We ran LAK on r²SCAN geometries on an O atom (neighbours Ga at 1.85 Å (which has 3 O), Zn at 2.01 Å (4 O), In at 2.33 Å (5 O), In at 2.46 Å (6 O); 2.61 Å from the defect) at an O vacancy holding one H (charge -1; as H on metal; the missing O was bonded to 1 Ga and 3 Zn; nearest metals Ga at 1.8 Å, Zn at 1.9 Å, Zn at 2.5 Å, Zn at 2.9 Å and Zn at 3.3 Å) in amorphous In-Ga-Zn oxide (In:Ga:Zn = 2:1:3) (remark: such values missed their lab check; a learned potential made the glass; it may ionize in a larger cell; metals trap two of the electrons, and in HSE06 such forms are almost never as stable as charge +1) and found that its ¹⁷O quadrupole coupling C_Q (eQV_zz/h) is 3.53 MHz and its asymmetry η_Q of the quadrupole coupling tensor is 0.07.

We ran LAK on r²SCAN geometries on an O atom (bonded to 3 Zn at 1.87 to 1.92 Å) in amorphous In-Ga-Zn oxide (In:Ga:Zn = 1:3:6) (defect-free, quenched sample 7) (remark: such values missed their lab check; a learned potential made the glass; the sign means little, as η is near 1) and found that its ¹⁷O quadrupole coupling C_Q (eQV_zz/h) is -1.98 MHz.

We ran LAK on r²SCAN geometries on an O atom (bonded to 4 In at 2.07 to 2.26 Å) in non-crystalline In-Zn oxide of metal composition In:Zn = 1:1 (quenched, defect-free, sample ID 5) (remark: such values missed their lab check; a learned potential made the glass) and found that its ¹⁷O quadrupole coupling C_Q (eQV_zz/h) is -1.31 MHz.

When an O atom (bonded to 2 In and 1 Ga at 1.88 to 2.13 Å) in amorphous In-Ga oxide (In:Ga = 2:1) (defect-free, quenched sample 6) is calculated with r²SCAN with semicore states (remark: such values missed their lab check; a learned potential made the glass), the ¹⁷O quadrupole coupling C_Q (eQV_zz/h) is 3.77 MHz.

When an O atom (bonded to 2 In and 1 Ga at 1.86 to 2.18 Å) in amorphous InGaZnO_x (In/Ga/Zn molar ratio 3/2/1) (quenched, defect-free, sample ID 5) is calculated with r²SCAN with semicore states (remark: such values missed their lab check; a learned potential made the glass), the ¹⁷O quadrupole coupling C_Q (eQV_zz/h) is 2.86 MHz.

We ran r2SCAN on an O atom (bonded to 4 In; 3.11 Å from the defect) at an O vacancy with one H 2.6 Å away (charge -1; as H on metal; the missing O was bonded to 3 In; the metals nearest to the vacant site are In at 1.7 Å, In at 1.8 Å, In at 2.3 Å, In at 3.1 Å and Ga at 3.4 Å) in amorphous In-Ga-Zn oxide (In:Ga:Zn = 2:1:1) (remark: such values missed their lab check; a learned potential made the glass; it may ionize in a larger cell; metals trap two of the electrons, and in HSE06 such forms are almost never as stable as charge +1) and found that its ¹⁷O quadrupole coupling C_Q (eQV_zz/h) is 2.78 MHz and its asymmetry η_Q of the quadrupole coupling tensor is 0.81.

When an O atom (bonded to 1 Ga and 3 Zn; 2.48 Å from the defect) at an O vacancy (charge 0; the missing O was bonded to 1 Ga and 2 Zn; nearest metals Zn at 1.3 Å, Ga at 1.6 Å, Zn at 2.2 Å, Zn at 3.4 Å and Ga at 3.4 Å) in non-crystalline Ga-Zn oxide of metal composition Ga:Zn = 1:2 is calculated with HSE06 on r²SCAN geometries (remark: such values missed their lab check; a learned potential made the glass), the ¹⁷O quadrupole coupling C_Q (eQV_zz/h) is 2.64 MHz.

We ran r²SCAN with semicore states on an O atom (bonded to 3 In and 1 Ga at 1.96 to 2.37 Å) in amorphous InGaZnO_x (In/Ga/Zn molar ratio 2/3/1) (quenched, defect-free, sample ID 3) (remark: such values missed their lab check; a learned potential made the glass) and found that its ¹⁷O quadrupole coupling C_Q (eQV_zz/h) is 2.53 MHz.